First-principles data

- CdCa15Ge16O48 [#8]: r2SCANh formation energy -2.42 eV per atom